Simulation summary

Al–P bond cleavage in AlCl₂(H₂O)-PH₂ (a cluster model of AlP) by H₃PO₄ in aqueous solution, with 3 extra explicit water molecules and 1 M etchant, route where the new group first attaches to the metal | r²SCAN-D4/SMD//B3LYP-D4 (remark: this method missed its lab check; the vibrations don't confirm a saddle; the metal has fewer neighbors than in many solids, so may react far more easily than its film; the metal may hold too few waters; ωB97M-V's barriers on metals are below measured ones) | Gibbs free energy of activation ΔG‡ at 25 °C for the greatest climb from the reactants or any previously reached minimum 38.7 kJ/mol | log10 of the per-bond transition state theory rate in s⁻¹ at 25 °C in 1 M etchant 6.0
the first intermediate in the aqueous cleavage of the Si-O bond of Si(OH)2F-OH by F⁻ with NH4⁺, 3 further explicit waters, etchant at 1 mol/L, its parts already together, associative path; at this point: adduct | ωB97M-V/SMD//B3LYP-D4 | WBI of the Si–O bond to the leaving group 0.67 | intrinsic atomic orbital (IAO) charge on the Si center 1.95 e | IAO atomic charge on the departing O atom -0.89 e